{"compound": "Co₄AgPd₃", "space_group": "R-3m", "method": "MACE-MPA-0 (machine-learned potential)", "Voigt–Reuss–Hill shear modulus [GPa]": 70.77, "Young's modulus (Voigt–Reuss–Hill average) [GPa]": 185.6, "C11 [GPa]": 280.7, "C12 [GPa]": 126.2, "C13 [GPa]": 90.20, "C33 [GPa]": 297.2}
{"compound": "ordered In₀.₇₅Ga₀.₂₅Te", "space_group": "Pm", "system": "2D sheet, 1-layer", "method": "PBEsol+D3(BJ)", "reciprocal of the direction-averaged inverse hole effective mass [mₑ]": 3.325}
{"compound": "SiGe₄C", "space_group": "Cm", "method": "GGA-PBEsol", "cell volume per atom [Å3/atom]": 18.7}
{"compound": "alpha-Zr(0001) slab", "space_group": "P6₃/mmc", "system": "film thickness 15.4 Å", "method": "MACE-MPA-0 (machine-learned potential)", "specific surface energy [J/m2]": 1.46, "experiment": "Zr (α (hcp), P63/mmc): mean surface energy = 1.9 J/m²"}
{"compound": "eta carbide (Fe₂C)", "method": "GGA-PBE", "total magnetic moment per atom [μB per atom]": 1.05, "experiment": "Fe2C (χ, C2/c): saturation moment per atom = 1.17 μB"}
{"compound": "diamond-cubic Ge", "space_group": "Fd-3m", "system": "(111) surface, 10.0 Å film, hydrogen-capped", "method": "r²SCAN", "ionisation energy [eV]": 4.68}
{"compound": "rutile-type SiO₂(001) slab", "system": "film thickness 12.1 Å", "method": "HSE06@PBE", "ionisation energy [eV]": 8.17, "experiment": "SiO2 (amorphous): ionisation energy = 9.4 eV"}
{"compound": "Sb₃GaSe₂S₂Te₂", "system": "2D sheet", "method": "BLYP", "remark": "doubtful: it includes the strain energy of another functional's geometry", "alloy formation energy referenced to the corresponding Sb₃GaSe₄Te₂ and Sb₃GaS₄Te₂ sheets [meV per atom]": 11.52}
{"compound": "zinc-blende GaN", "space_group": "F-43m", "method": "PBEsol+D3(BJ)", "remark": "doubtful: it includes the strain energy of another functional's geometry", "E_form [eV atom⁻¹]": -0.81, "experiment": "GaN (P63mc): formation enthalpy = -37.7 kcal/mol (N2 equilibrium pressure)"}
{"compound": "In2GaN3", "space_group": "I-4m2", "system": "(100) surface, 6.9 Å film", "method": "HSEsol", "electron affinity (EA) [eV]": 4.66}
{"compound": "CdI2-type CoO₂", "system": "2D sheet, 3-layer", "method": "PBE+D3(BJ)", "average nearest-neighbour interatomic distance [Å]": 1.877, "thickness d from the bottommost to the topmost atom [Å]": 10.75, "average spacing between adjacent layers [Å]": 4.433}
{"compound": "Mn₂AlB₂ MAB phase(100) slab", "space_group": "Cmmm", "system": "film thickness 8.7 Å", "method": "SevenNet-l3i5 (machine-learned potential)", "specific surface energy [J/m2]": 2.68}
{"compound": "CdSnSb₂(11-20) slab", "space_group": "R3m", "system": "film thickness 9.4 Å", "method": "PET-OMat-S (machine-learned potential)", "specific surface energy [J/m2]": 0.31}
{"compound": "ordered Sn₀.₁₂₅Si₀.₈₇₅", "space_group": "R3m", "system": "Sn-site In, substituted fraction x = 1/4", "method": "SCAN", "remark": "doubtful: the moment doesn't fit the electron count, so bands are partly filled on this k-mesh", "net spin magnetic moment per cell [Bohr magnetons]": 0.556, "largest single-site spin moment (m_max) [Bohr magnetons]": 0.050}
{"compound": "InGa₂Al₃P₆", "space_group": "P31m", "system": "neutral Al vacancy, 36-atom cell, chemical potentials of the pure elements", "method": "SevenNet-l3i5 (machine-learned potential)", "defect formation energy [eV]": 3.87}
{"compound": "HgZnBiBr(11-20) slab", "space_group": "P3m1", "system": "film thickness 7.0 Å", "method": "PBE+D3(BJ)", "ionisation energy [eV]": 4.72}